We ran binary-encounter-Bethe (BEB) theory on Hartree-Fock orbitals with an ωB97M-V threshold on gaseous AlOF2 (name: difluorooxoaluminium) (remark: not checked against measurements) and found that its peak total electron-impact ionisation cross-section is 5.11 Å² and its electron energy at the ionization cross section maximum is 110 eV.
When the reaction O(surface) + 1/2 S2(g) → S(surface) + 1/2 O2(g) on initially bare wurtzite ZnO(101̄0) with 1.5 O per 100 Å² replaced by S (1.34 nm² slab cell) is calculated with r²SCAN+rVV10 (remark: not checked against measurements), the average reaction energy from zero to this coverage is 0.45 eV.
We ran rev-vdW-DF2 on CH₃C(CH)O(ads) on Mo(321) and found that its sum of net atomic Bader charges over the adsorbate is -1.16 e, its work function change upon adsorption at one adsorbate per 1.11 nm² is -0.22 eV and its highest unscaled harmonic adsorbate frequency ω_max is 3038 cm⁻¹.
When a Zn atom (bonded to 3 O; to 4 O without the defect; 3.21 Å from the defect) at interstitial H (charge -1; as a hydroxyl; nearest metals Zn at 2.4 Å, Zn at 2.5 Å, Zn at 2.5 Å, Zn at 2.6 Å and Zn at 2.7 Å) in amorphous indium zinc oxide with an atomic In:Zn ratio of 1:5 is calculated with r2SCAN (remark: not checked against measurements; a learned potential made the glass; metals trap two of the electrons, and in HSE06 such forms are almost never as stable as charge +1; includes a lasting rearrangement of the glass; without the cell's charged background, about 0.2 eV higher per unit of positive charge; with the core hole its sign may differ), the initial-state contribution to the Zn 1s binding energy shift from the average over Zn atoms in the defect-free film is 1.21 eV and the initial-state Zn 1s core-level shift (CLS) from the same atom's binding energy in the pristine structure is 1.03 eV.